First-principles data

[r2SCAN on r2SCAN+rVV10 geometries] a free-standing (001) film of 6 cation layers cut from monoclinic (P21/c) ZrO2, 2×1 cell, bare, doped with 2 Dy for Zr and 1 O vacancy per 54 Å² cell, dopants in the second cation layer (remark: the same calculation in r2SCAN+rVV10 missed its lab check; includes a lasting rearrangement of the host; includes the doped film's leaving its phase with the dopants in the middle): segregation energy from the film's middle (negative if favorable) = -0.260 eV per Dy
[r2SCAN+rVV10] Ta(NMe2)5 adsorbed on bare GaN(10-10), intact molecule, surface coverage 0.55 nm^-2 (remark: at best metastable, as a reacted form is lower in r2SCAN+rVV10): deformation energy of the surface = 1.07 eV, deformation energy of the adsorbate = 3.67 eV, interaction energy of the deformed adsorbate and surface = -7.23 eV, nonlocal dispersion term of the adsorption energy = -1.23 eV
[DD-r2SCAN] rhombohedral perovskite LaAlO3, zinc dopant on an aluminum site, lowest-energy configuration for each charge state (remark: not checked against measurements): transition level above valence band (0/-1) = 0.85 eV
[r2SCAN ΔSCF on r2SCAN+rVV10 geometries] bare, distorted (100) surface of cubic TaN, I atom (bonded to Hf, and to Ta of the surface; one of 4 alike) of intact adsorbed HfI4, areal coverage of 0.65 per square nanometer (remark: not checked against measurements; the thin slab distorts; the surface is metastable, as it has a lower form; the slab is probably too thin, so it may be 0.4 eV off): core-level I 3d5/2 binding-energy shift (relative to I bonded to Hf in gaseous HfI4, after adding the adsorbate-free surface's work function) = -2.57 eV, initial-state part of the I 3d5/2 shift (relative to I bonded to Hf in gaseous HfI4, after adding the adsorbate-free surface's work function) = -0.58 eV, final-state (screening) part of the I 3d5/2 shift (relative to I bonded to Hf in gaseous HfI4, after adding the adsorbate-free surface's work function) = -1.99 eV
[HSE06-D3(BJ)//r2SCAN+rVV10 with a CCSD(T) cluster correction] α-cristobalite SiO2(101) at a single-silanol coverage of 4.9 groups/nm², etch step (*O)SiF3 + HCl(g) + NH3(g) → *OH + NH3(g) + SiClF3(g) (HCl breaking the last Si-O back bond, with NH3 as the proton's relay; once the site has reacted with 2 HF), 1.63 nm² surface cell (remark: not checked against measurements; a proton is already shared or passed in the adsorbed state): co-adsorption energy of both molecules before reaction (negative if bound) = -1.78 eV
[HSE06] monoclinic HfO2 [P21/c, No. 14], pair made of a niobium dopant on a hafnium site and an yttrium dopant on a hafnium site, charge +1, spin 1/2, about C1 symmetry, nucleus: O with 2 Hf at 2.14 to 2.16 Å and 1 Y at 2.37 Å, with the most spin: net p spin on the atom (in its PAW sphere) = 0.640 electrons
[r2SCAN+rVV10] bare (110)-oriented tungsten surface, O atom (in C4O4W; bonded to C, and to 2 W of the surface) of the adsorbed product of the step W(CO)5* → W(CO)4* + CO* (earlier: W(CO)6 dissociates at its bond to CO), areal coverage of 0.88 per square nanometer (remark: the product may have lower forms): bond length O-C = 1.39 Å, shortest bond length O-W (to the surface) = 2.09 Å, longest bond length O-W (to the surface) = 2.34 Å, height above the adsorbate-free surface's top heavy atom = 1.8 Å
[HSE06-D3(BJ)//r2SCAN+rVV10] otherwise H-covered Si(001)-2×1 with rebonded SB steps, reaction Br* + H* → HBr(g) (recombinative desorption) at two neighbouring rebonded atoms at a step's foot (Si-Br and Ge-H), 4.73 nm² cell (remark: r2SCAN+rVV10 missed its lab check on barriers; a lower path may exist; no saddle was found): activation barrier = 2.98 eV
[r2SCAN+rVV10] Ir(111), with a quarter layer of O in fcc hollows (2×2), N atom (bonded to 2 C and Si; one of 2 alike) of intact adsorbed SiH2(NMe2)2, coverage 0.98 per nm² (remark: at best metastable, as a reacted form is lower): shortest bond length N-C = 1.45 Å, longest bond length N-C = 1.46 Å, bond length N-Si = 1.69 Å, height above the adsorbate-free surface's top heavy atom = 2.8 Å
[r2SCAN+rVV10] bare In0.5Ga0.5As(110), etch step *InF + HF(g) → *InF-F + H (on 1 As) (HF splitting its H-F bond; once the site has reacted with 1 HF), 1.46 nm² cell (remark: the alloy is an ordered stand-in): zero-point correction to the adsorption energy before reaction = 0.04 eV
[DD-RSH-CAM] ordered Mg0.125Zn0.875Se [F-43m, No. 216], gold dopant on a magnesium site, ordered alloy (remark: this method missed its lab check on levels): emission width at 300 K (electron capture at charge 0) = 0.27 eV
[r2SCAN] ordered Hf0.5Zr0.5O2 [Pc, No. 7], pair made of a carbon dopant on an oxygen site and a lanthanum dopant on a zirconium site, polar orthorhombic phase, Hf and Zr in alternate (001) planes, charge +1, at a 4-fold site of O, C1 symmetry, atom: the defect's C, with 2 O, 2 Hf, 1 Zr and 1 La as neighbours (remark: the structure may be metastable in r2SCAN): on-site force constant (stiffest axis, with all other atoms held) = 27.0 eV/Å², on-site force constant (middle axis, with all other atoms held) = 19.5 eV/Å², on-site force constant (softest axis, with all other atoms held) = 11.8 eV/Å²